First-principles data

Task: estimate the PBEsol result for W3V2N5 [P-6m2, hexagonal].
Answer: bulk elastic modulus 381 GPa

Task: estimate the PET-OMAD-S (machine-learned potential) result for AgMgSr2 [P4mm, tetragonal].
Answer: isotropic shear modulus μ (Hill approximation) 13.48 GPa, isotropic Young's modulus in the Voigt–Reuss–Hill (VRH) scheme 33.71 GPa, elastic modulus C11 42.66 GPa, elastic modulus C12 11.48 GPa, elastic modulus C13 14.11 GPa and elastic modulus C33 37.79 GPa

Task: estimate the r2SCAN result for HfPt2Ag [I4/mmm].
Answer: DOS within ~0.2 eV of EF 0.321 states/eV per atom, avg. Fermi velocity vF 6.438 10⁵ m/s, directionally averaged bare plasma frequency 4.936 eV, in-plane Drude plasma frequency 4.229 eV, free-carrier plasma energy in the c direction 6.109 eV and product of resistivity and electron mean free path, averaged over directions 14.89 10⁻¹⁶ Ω m²

Task: estimate the LDA result for BiInScO2 [I4mm, tetragonal] (biaxial ε∥ = -2.4%, (001) plane).
Answer: DOS within ~0.2 eV of EF 0.220 states/eV per atom